Computed values

α-Al2O3 (space group R-3c), vacancy of O, net spin 1 μB at charge +1 and 0 μB at charge 0; HSE06 + one-dimensional multiphonon theory (remark: other routes probably dominate; such values missed their lab check badly, and real capture can be far faster); direct multiphonon electron capture cross-section at 300 K, charge state +1: 1.5e-20 cm²; direct multiphonon electron capture cross-section at 150 K, charge state +1: 8.6e-21 cm²; direct multiphonon electron capture cross-section at 450 K, charge state +1: 6.4e-20 cm²; electron capture coefficient Cn at 300 K by direct multiphonon capture, initial charge state +1: 2.9e-13 cm³/s; local Arrhenius activation energy of the electron-capture cross-section σn at about 300 K, trap charge +1 before capture: 0.06 eV
F⁺ fragment ion production via e⁻ + CFClBr₂ → CClBr₂ + F⁺ + 2e⁻ in the gas phase; r2SCAN-D4//ωB97X-D3(BJ); thermodynamic threshold (T = 0 K): 21.85 eV
Mo_4 on clean TiC(100), lowest-energy isomer identified, without surface reaction; RPBE (remark: the same calculation in r2SCAN+rVV10 missed its lab check; rests on an intact structure that is metastable against reacting with the surface); E_(N−1) + E1 − EN (adsorbed clusters and isolated adatom): 2.39 eV
α-cristobalite SiO2(101) with 4.9 single silanols per nm², reaction O-SiHCl2* + NH3 → O-SiHCl(NH2)* + HCl (co-reactant's ligand exchange; following O-H* + SiHCl3 → O-SiHCl2* + HCl; the grafted Si is bonded to one O of the surface), 1.63 nm² cell; transition-state theory on ωB97M-V//r2SCAN+rVV10 with a CCSD(T) cluster correction (remark: r2SCAN+rVV10 missed its lab check on barriers; the products lie above the transition state); base-10 logarithm of the rate constant (s⁻¹) at 300 °C, with the adsorbed state as the initial state: 7.8; base-10 logarithm of the rate constant (s⁻¹) at 400 °C, with the adsorbed state as the initial state: 8.4
the gas-phase dissociation SiH3(NsBu2)⁺ → SiH3⁺ + NsBu2; ωB97M-V//ωB97X-D3(BJ) (remark: not checked against measurements); energy change on dissociation at 0 K: 4.13 eV
beta-Ga2O3 (space group C2/m), N on O's site next to interstitial H, charge +1, spin 1/2, on the O site with 3 Ga at a mean 1.87 Å, about C1 symmetry, nucleus: Ga with 5 O at 1.95 to 2.11 Å and 1 N at 1.96 Å, 1.96 Å from the atom with the most spin; DD-PBE0 on HSE06 geometries (remark: this charge is never the stable one); Voronoi spin population of the atom: -0.004 electrons
a-TiO₂ with a surface OH coverage of 4.1 per nm², tricarbonyl(trimethylenemethane)ruthenium adsorbed on a full inhibitor layer of pyridine (bound by pyridine + H* → C5H6N*; 1.4 per nm²), less one molecule per cell,, A = 1.46 nm², P = 10 Pa; transition-state theory on optB88-vdW//r2SCAN+rVV10 (remark: not checked against measurements; one patch of a glass that a learned potential made; with estimated vibrations); log₁₀ of the equilibrium fractional surface coverage of the undissociated molecule at 250 °C, reactions excluded: -6.6
ZB AlN containing 25% indium (cation basis), fully relaxed, single Al₃₆In₁₂N₄₈ SQS; HSE06 on r2SCAN+rVV10 geometries (remark: not checked against measurements); ΔEv relative to wurtzite (anion alignment): -0.08 eV; conduction band minimum relative to that of the wurtzite phase, anion-aligned: -0.20 eV
one aluminum atom on an unsupported 1T-phase PtS₂ monolayer with one sulfur vacancy on the upper side; HSE06+rVV10 on r2SCAN+rVV10 geometries (remark: the same calculation in r2SCAN+rVV10 missed its lab check; may not be converged); transition-state energy relative to the isolated atom, for passage through the sheet: -1.85 eV; energy of the penetration transition state referenced to the adatom on the pristine sheet: -0.18 eV
the reaction SiCl* → Cl* + Si* on Cu(111); RPBE//rev-vdW-DF2; intrinsic activation energy of the surface step, from the adsorbed reactant: 0.89 eV
amorphous In-Zn mixed oxide with a molar In-to-Zn ratio of 1:3, Zn atom (bonded to 4 O; 2.63 Å from the defect) at interstitial H (charge +1; as a hydroxyl; nearest metals Zn at 2.3 Å, Zn at 2.4 Å, Zn at 2.4 Å, Zn at 2.6 Å and Zn at 2.6 Å); DFT-r2SCAN (remark: such values missed their lab check; a learned potential made the glass); nuclear quadrupole coupling constant C_Q of ⁶⁷Zn: 10.7 MHz; EFG asymmetry parameter η: 0.67
NiCl₂(s) (space group R-3m), etch reaction NiCl2(s) + 2 CH3CN(g) → NiCl2(CH3CN)2(g); RPBE//r2SCAN+rVV10 (remark: only r2SCAN+rVV10 has a lab check's verdict; another spin state is close in energy); energy change of the overall reaction per etched atom: 0.00 eV
isolated Ni⁰–As⁰ atom pair, lowest-energy state found, zero impact parameter, as a function of c.m. collision energy; scalar-relativistic PBE0 (remark: not checked against measurements); internuclear separation at closest approach for E = 1000 eV: 0.562 Å; internuclear separation at closest approach for E = 3000 eV: 0.3923 Å
low-density amorphous InGaZnO₄ (4.75 g/cm³), O atom (bonded to 2 In and 1 Ga; 2.91 Å from the defect) at interstitial H (charge +1; as a hydroxyl; nearest metals In at 2.6 Å, In at 2.6 Å, Ga at 2.8 Å, Zn at 3.4 Å and In at 3.5 Å); LAK on r2SCAN geometries (remark: such values missed their lab check; a learned potential made the glass); ¹⁷O QCC (C_Q): 4.59 MHz
Pt(PF₃)₄* → Pt(PF₃)₃* + PF₃* over the Si-terminated (011) facet of PtSi (b < a < c); rev-vdW-DF2 (remark: this method puts whole depositions too far uphill); ΔE_rxn (species adsorbed separately): -0.80 eV
Cl on O's site in amorphous Ga-Zn oxide (Ga:Zn = 1:5), at an O site originally bonded to Zn at 1.90 Å, Zn at 1.95 Å, Zn at 1.99 Å, Zn at 2.06 Å, Fermi level at the conduction band minimum, against ½Cl2 and ½O2; DD-PBE0 (remark: a learned potential made the glass; not checked against measurements; one site in one model); E_f (q = +1): 2.18 eV
(001)-oriented SrTiO₃/CaZrO₃ perovskite superlattice, 1 and 1 cation planes in turn, stress-free, space group Pc, pseudocubic axes a ≤ b; DFT-PBEsol (remark: the same calculation in PBEsol on the r2SCAN+rVV10 structure missed its lab check); aa component of the electronic dielectric tensor: 5.11; ε∞ (E ∥ b): 5.11; optical dielectric constant along the c axis: 5.18
gas-phase reaction SiCl(CH3)3 + SiH(NH2)3 → SiH(CH3)3 + SiCl(NH2)3, second reactant: a molecular model of a hydride on nitride; surface modeled: silicon nitride; PBE0-D3(BJ)//ωB97X-D3(BJ) (remark: not checked against measurements); activation enthalpy at 298 K relative to the separated reactants on the singlet surface: 133.7 kJ mol⁻¹
Al at a symmetric tilt GB (Σ11, GB plane (332), rotation axis [11̄0]) in Mo (bcc), substituted for Mo, areal solute concentration 1.07 atoms/nm²; r2SCAN + Landauer transport (remark: this method missed its lab check on pure metals' clean boundaries; may not be converged); change in specific resistance relative to the clean grain boundary: -0.038 fΩ m²; resistance–area product (RA): 0.876 fΩ m²; average reflection probability R: 51.3 %; Landauer conductance per unit area: 0.5860 ×10¹⁵ S/m²
gas-phase negative ion formation via e⁻ + SiClBrI₂ → SiClI₂ + Br⁻; ωB97M-V//ωB97X-D3(BJ) (remark: not checked against measurements); thermodynamic threshold (T = 0 K): 0.44 eV
gaseous POF, name: fluorooxophosphorus; ωB97M-V//ωB97X-D3(BJ); O 2p weight in the hole orbital created by vertical ionization: 53 %; P 3s weight in the hole orbital created by vertical ionization: 22 %; P 3p weight in the hole orbital created by vertical ionization: 11 %; F 2p weight in the hole orbital created by vertical ionization: 10 %; weight of the vertical-ionisation hole orbital outside the span of the occupied free-atom shells: 5 %; hole-orbital RMS radius (vertical ionisation): 1.4 Å
Al₉Ir₂ (space group P2₁/c, #14), r2SCAN-relaxed structure, a < b < c; DFT-r2SCAN; ⟨vF⟩: 5.91 ×10⁵ m/s
Ge_Mo defect in a free-standing 2H-MoTe₂ monolayer; DFT-HSE06 (remark: the defect holds the carrier little better than the perfect sheet does; such values missed their lab check); (-/2-) level relative to the valence band maximum: 1.57 eV; (-/2-) level's depth below the conduction band minimum: 0.00 eV; defect level ε(-1/-2) with respect to the vacuum level: -3.64 eV
silicon (100) surface, 2×1 dimer reconstruction, with one chlorine atom on each dimer atom, reaction SiH3Me → SiH2Me* + H* (opening one of the surface's Si-Si bonds; SiH3Me = methylsilane), surface cell area 1.18 nm²; rev-vdW-DF2//r2SCAN+rVV10 (remark: not checked against measurements); energy of the adsorbed products relative to the separated reactants: 0.74 eV
amorphous In-Zn oxide (In:Zn = 1:1), O atom (bonded to 2 In and 1 Zn; 2.98 Å from the defect) at interstitial H (charge +1; as a hydroxyl; nearest metals In at 2.5 Å, In at 2.7 Å, In at 2.7 Å, Zn at 2.8 Å and Zn at 2.9 Å); HSE06 on r2SCAN geometries (remark: such values missed their lab check; a learned potential made the glass; includes a lasting rearrangement of the glass; the sign means little, as η is near 1); ¹⁷O QCC (C_Q): 6.30 MHz
an O vacancy near the interface of amorphous HfO2 on amorphous InGa3Zn2O8, 0.9 Å into the amorphous HfO2 from interface 2, total charge +1, reaction: H in the O vacancy → the vacancy + H on a nearby anion; DFT-r2SCAN (remark: one path at one site in one model; not checked against measurements); activation barrier in the forward direction: 1.63 eV
gas-phase reaction Al(N(CH3)2)2(CH3O) → AlH(N(CH3)2)2 + HCHO; PBE0-D3(BJ); transition-state imaginary frequency, given as a positive number: 364 cm^-1; length of the breaking C-H bond in the transition state: 2.197 Å; length of the breaking Al-O bond in the transition state: 2.005 Å; forming Al-H bond distance at the TS: 1.651 Å
Zr–O bond cleavage in Zr(OH)₂F-OZr(OH)₃ (a cluster model of ZrO₂) by HF together with H₃O⁺ in aqueous solution, 3 extra explicit H2O, [preassociated etchant] = 1 M, via initial coordination of the entering group to the metal; r2SCAN-D4/SMD//B3LYP-D4 (remark: this method missed its lab check; includes the metal's uptake of water; the metal may hold too few waters; forms with a further bridge, which can be much lower, were left out); G_rel of the reactant complex (RC) at 25 °C, with the infinitely separated reactants set to zero: -99.1 kJ mol⁻¹; Gibbs energy of activation Δ‡G for TS1 measured from the isolated reactants (formation of the Zr-F bond, 25 °C): -85.6 kJ mol⁻¹; relative free energy ΔG of IM1 at 25 °C (bond still intact, new ligand other than water at the metal centre, separated reactants taken as zero): -154.5 kJ mol⁻¹; Gibbs free energy change from the isolated reactants to the second transition state (involving 2 H transfers) at 25 °C: -111.1 kJ mol⁻¹; Gibbs energy of the 2nd intermediate with respect to the infinitely separated reactants at 25 °C (bond retained, new group other than water coordinated to the metal): -163.0 kJ mol⁻¹; free energy of intermediate 3 with respect to the isolated reactants at 25 °C (bond not yet cleaved, metal bearing a new group other than water): -113.2 kJ mol⁻¹
zinc-blende InP (space group F-43m), interstitial Pd, in the growth that favours it most, with chemical potentials relative to the elements of -0.83 eV for Pd; r2SCAN+rVV10 with HSE06 band edges (remark: a lower state may be missing; the defect may not keep this charge in a larger cell; not checked against measurements); defect formation energy of the +3 charge state for EF at the valence band edge: 2.18 eV
WC-type TaN, Co at the Ta position (Co_Ta); DFT-r2SCAN (remark: not checked against measurements); minimum principal component of the elastic dipole tensor (positive = expansive): -10.0 eV; intermediate principal elastic dipole component (sign convention: positive = expansive): -3.3 eV; P1 (elastic dipole principal values ordered P1 ≥ P2 ≥ P3, positive for dilatation of the crystal): -3.3 eV
Si–N bond cleavage in Si(OH)₃-NHSi(CH₃)₃ (a cluster model of SiCN) by H₃PO₄ in aqueous solution, 3 extra explicit H2O, [etchant] = 1 M, associative pathway; r2SCAN-D4/SMD//B3LYP-D4 (remark: this method missed its lab check; the change with temperature is unreliable; ωB97M-V's Si-N barriers are far below those from measured etch rates); log10(k_Eyring/s⁻¹) per bond at 80 °C with 1 mol/L etchant: 9.6; log10(k_Eyring/s⁻¹) per bond at 160 °C with 1 mol/L etchant: 8.1
rocksalt AlN co-doped with 8.33% Zn on the cation sublattice and 8.33% O on the anion sublattice, fully relaxed, single Al₄₄Zn₄N₄₄O₄ SQS; DFT (LDA) (remark: not checked against measurements); a: 4.032 Å